Computed values

In2TeS4(100) slab [I4/m], 10.9 Å thick layer
functional: WC
remark: doubtful: it includes the strain energy of another functional's geometry
specific surface energy: 0.33 J m-2

AuNiPd2(11-20) slab [R-3m], 4.1 Å thick layer
functional: HSE06 hybrid DFT
remark: doubtful: it includes the strain energy of another functional's geometry
specific surface energy: 1.48 J m-2

Ir3VCa2(10-10) slab [P63/mmc], 14.2 Å thick layer
functional: DFT (PBEsol)
specific surface energy: 1.67 J m-2

ZnAuRh2Ba4(11-20) slab [P-6m2], 11.3 Å thick layer
functional: r2SCAN meta-GGA
specific surface energy: 0.53 J m-2